Formula & Space group & Case & Functional & Remark & Result \\
\hline
Rh4Pd3 & R-3m & (0001) surface & DFT-PBEsol & - & WF 5.14 eV \\
NaFe10Co12Bi2 & Pmmm & - & DFT-r2SCAN & - & mean atomic volume 13.8 Å^3/atom \\
NiZr8As4Te8 & R-3m & compare: mixture & DFT-PBEsol & - & PBEsol band gap 0.00 eV \\
CaV3O8 & C2/m & (10-1) surface & DFT-r2SCAN & perhaps lowered by a distortion & surface energy σ 0.57 J m-2 \\
NaAgF2 & R-3m & - & DFT-r2SCAN & - & electronic part of the relative permittivity at the r²SCAN level 2.71 \\
CoTi7N8 & Fm-3m & - & DFT-r2SCAN & - & enthalpy of formation -1.70 eV per atom \\
Ra4BaO5 & I4/m & - & r²SCAN+rVV10 & - & enthalpy of formation -2.65 eV per atom \\
Sc3Hf3Ru8Bi2 (110) surface & Pm-3m & - & RPBE & on the ScHfRu2 side of (110), nearest to Ru & activation barrier E_a for dissociating gaseous N2 on the surface, calculated with the RPBE functional 0.10 eV \\
HgZnSn2P4 (100) surface & I-4 & - & DFT-r2SCAN & - & surface energy σ 0.63 J m-2 \\
K2Cu7Sn2O12 & C2/m & - & r²SCAN+U+rVV10 & - & shear modulus G 32 GPa; modulus of elasticity 81 GPa \\
LiCrF6 & Pna2_1 & - & r²SCAN+U+rVV10 & - & bulk elastic modulus 22 GPa \\
Nd3AsTe3 & I4132 & - & r²SCAN+rVV10 & - & enthalpy of formation -1.70 eV per atom \\